Calculations on IrF6* → IrF5* + F* on Ir(211) with rev-vdW-DF2 yield a stretched Ir-F bond length in the TS geometry (bond breaking) of 2.19 Å, a modulus of the imaginary harmonic frequency of the transition structure on a rigid slab of 11 cm-1, a net Bader charge on the adsorbate in the activated complex of -1.33 e and a zero-point energy contribution to the forward activation barrier of -0.01 eV.
With rev-vdW-DF2, we obtain for Al(C2H5)2* + IrF6* -> Al(C2H5)2F* + IrF5* on Al/Ir-terminated IrAl (110) a stretched Ir-F bond length in the TS geometry (bond breaking) of 2.65 Å, an Al-F bond length in the transition state (forming bond) of 4.24 Å, a modulus of the imaginary harmonic frequency of the transition structure on a rigid slab of 134 cm-1, a net Bader charge on the adsorbate in the activated complex of -1.61 e and a zero-point energy contribution to the forward activation barrier of -0.12 eV.